Simulation summary

Q: What does DFT (LDA) give for LuLaRu6Si4 (P6/mmm) (at 3 GPa)?
A: The near-Fermi-level density of states (DOS, window half-width ≈ 0.4 eV) is 0.798 states/eV per atom.

Task: estimate the r2SCAN+rVV10 result for Pb3SnRu2O9 (P4/mmm) ((001) biaxial strain, ε = +4.5%).
Answer: near-Fermi-level density of states (DOS, window half-width ≈ 0.4 eV) 0.447 states/eV per atom

Task: estimate the LAK result for VTaNb2N4 (P-6m2) (P-6m2 configuration, 9% heteroatomic pairs).
Answer: near-Fermi-level density of states (DOS, window half-width ≈ 0.4 eV) 0.109 states/eV per atom

Q: What does PBE+D3(BJ) give for SbVTe4 (Pmn21)?
A: The near-Fermi-level density of states (DOS, window half-width ≈ 0.4 eV) is 0.733 states/eV per atom.

Q: What does DFT-PBE give for OsRh3B8 (Amm2) ((001) biaxial strain, ε = -2.4%)?
A: The near-Fermi-level density of states (DOS, window half-width ≈ 0.4 eV) is 0.425 states/eV per atom.

Q: What does DFT-PBEsol give for La2Mn3Ir3Ge4 (P2/m) ((001) biaxial strain, ε = +0.75%)?
A: The near-Fermi-level density of states (DOS, window half-width ≈ 0.4 eV) is 0.649 states/eV per atom, the spin polarization near E_F is -42.15 %, the highest spin moment of any atom is 2.536 μB and the average in-plane stress (tensile positive) is 1.919 GPa.

Task: estimate the LAK result for Cr7MoN8 (Cm) (remark: doubtful).
Answer: near-Fermi-level density of states (DOS, window half-width ≈ 0.4 eV) 0.549 states/eV per atom

Task: estimate the DFT-PBEsol result for TaW2MoS8 (Pmm2) (uniaxial ε_[100] = +2.4%, ε_⊥ = 0).
Answer: near-Fermi-level density of states (DOS, window half-width ≈ 0.4 eV) 0.214 states/eV per atom

Task: estimate the DFT (LDA) result for NbW2MoS8 (P3m1) ((0001) plane strained biaxially by +2%, remaining dimensions unchanged) (remark: doubtful).
Answer: near-Fermi-level density of states (DOS, window half-width ≈ 0.4 eV) 0.190 states/eV per atom

Q: What does DFT-PBE give for GeSi14C (P3m1) (uniaxial [11-20] strain of +0.8%)?
A: The near-Fermi-level density of states (DOS, window half-width ≈ 0.4 eV) is 0.067 states/eV per atom.

Q: What does DFT-PBE give for Ti3Mo3Si5 (Cm)?
A: The near-Fermi-level density of states (DOS, window half-width ≈ 0.4 eV) is 0.642 states/eV per atom.

Task: estimate the DFT-PBE result for CoNi4Si10 (I4/mmm) (-1% biaxial strain in the (001) plane).
Answer: near-Fermi-level density of states (DOS, window half-width ≈ 0.4 eV) 0.250 states/eV per atom, total energy per atom referenced to zero strain 1.122 meV atom⁻¹ and average in-plane stress (tensile positive) -1.129 GPa

Q: What does DFT (LDA) give for Ta3WS8 (Imm2) ((010) biaxial strain, ε = -1.2%)?
A: The near-Fermi-level density of states (DOS, window half-width ≈ 0.4 eV) is 0.501 states/eV per atom, the total energy per atom referenced to zero strain is 4.469 meV atom⁻¹ and the average in-plane stress (tensile positive) is -3.627 GPa.

Q: What does optB88-vdW give for HfTa3O8 (Immm) (at 3 GPa)?
A: The near-Fermi-level density of states (DOS, window half-width ≈ 0.4 eV) is 0.420 states/eV per atom.

Task: estimate the DFT-r2SCAN result for Zr6C5N (P-3m1).
Answer: near-Fermi-level density of states (DOS, window half-width ≈ 0.4 eV) 0.151 states/eV per atom

Q: What does DFT-PBEsol give for Ca2Cd2AlAs (P-6) (-1% biaxial strain in the (0001) plane)?
A: The near-Fermi-level density of states (DOS, window half-width ≈ 0.4 eV) is 0.278 states/eV per atom, the total energy per atom referenced to zero strain is 1.353 meV atom⁻¹ and the average in-plane stress (tensile positive) is -0.816 GPa.

Q: What does DFT-PBE give for V2H (I41/amd) (-1% biaxial strain in the (001) plane)?
A: The near-Fermi-level density of states (DOS, window half-width ≈ 0.4 eV) is 0.694 states/eV per atom.

Q: What does rSCAN give for MgCd3Cu2O6 (P3m1) ((0001) biaxial strain, ε = +1.6%)?
A: The near-Fermi-level density of states (DOS, window half-width ≈ 0.4 eV) is 0.267 states/eV per atom.

Task: estimate the DFT-r2SCAN result for WTiO4 (Pmmm) ((100) plane strained biaxially by +3%, remaining dimensions unchanged).
Answer: near-Fermi-level density of states (DOS, window half-width ≈ 0.4 eV) 0.443 states/eV per atom and average in-plane stress (tensile positive) 14.97 GPa

Task: estimate the DFT-PBE result for MoSiC2 (Amm2) (Pm order with 67% unlike pairs).
Answer: near-Fermi-level density of states (DOS, window half-width ≈ 0.4 eV) 0.654 states/eV per atom and E − E(R3m ordering) 132.1 meV atom⁻¹

Task: estimate the rSCAN result for TaW2HfSe8 (P-6m2).
Answer: near-Fermi-level density of states (DOS, window half-width ≈ 0.4 eV) 0.270 states/eV per atom

Task: estimate the DFT (LDA) result for GeSiCSn (P3m1).
Answer: near-Fermi-level density of states (DOS, window half-width ≈ 0.4 eV) 0.290 states/eV per atom

Task: estimate the rev-vdW-DF2 result for PbGe5C2 (P3m1).
Answer: near-Fermi-level density of states (DOS, window half-width ≈ 0.4 eV) 0.200 states/eV per atom

Task: estimate the BLYP result for Au2CuIn3Sn6 (P3m1) ((0001) biaxial strain, ε = +1.6%).
Answer: near-Fermi-level density of states (DOS, window half-width ≈ 0.4 eV) 0.448 states/eV per atom

Q: What does DFT-r2SCAN give for Ti2GeSi3 (Aem2)?
A: The near-Fermi-level density of states (DOS, window half-width ≈ 0.4 eV) is 0.703 states/eV per atom.

Q: What does TPSS give for RuIr3O8 (C2/m) (+4.5% shear, axes [001] and [100])?
A: The near-Fermi-level density of states (DOS, window half-width ≈ 0.4 eV) is 0.468 states/eV per atom.

Task: estimate the DFT-PBEsol result for Mn6Pt5Cu (Pmmm) ((010) biaxial strain, ε = -2.4%).
Answer: near-Fermi-level density of states (DOS, window half-width ≈ 0.4 eV) 0.639 states/eV per atom, spin polarization near E_F -18.04 % and highest spin moment of any atom 3.905 μB

Task: estimate the DFT-PBE result for HfZrN2 (P3m1) (remark: doubtful: the k-mesh, or the interpolation on it, may be too coarse).
Answer: near-Fermi-level density of states (DOS, window half-width ≈ 0.4 eV) 0.262 states/eV per atom

Q: What does DFT-PBEsol give for W4Mo2Ir3Ag3 (Pm) ((001) biaxial strain, ε = -1%)?
A: The near-Fermi-level density of states (DOS, window half-width ≈ 0.4 eV) is 0.627 states/eV per atom, the total energy per atom referenced to zero strain is 5.251 meV atom⁻¹ and the average in-plane stress (tensile positive) is -5.393 GPa.

Q: What does DFT-r2SCAN give for CoPdSi (P-62m) (spins ferromagnetic)?
A: The near-Fermi-level density of states (DOS, window half-width ≈ 0.4 eV) is 0.490 states/eV per atom, the spin polarization near E_F is -57.19 % and the highest spin moment of any atom is 1.133 μB.

Experimentally, unstrained Mn3Pt (cubic, Pm-3m) has an ordered moment of 3 μB (for Mn, 77 K).
Task: estimate the DFT-PBEsol result for Mn3Pt (P-4m2) ((001) plane strained biaxially by -2.25%, remaining dimensions unchanged).
Answer: near-Fermi-level density of states (DOS, window half-width ≈ 0.4 eV) 1.103 states/eV per atom, highest spin moment of any atom 2.268 μB and average in-plane stress (tensile positive) -8.478 GPa

Q: What does DFT-PBEsol give for T-La2CuO4 (I4/mmm)?
A: The near-Fermi-level density of states (DOS, window half-width ≈ 0.4 eV) is 0.155 states/eV per atom.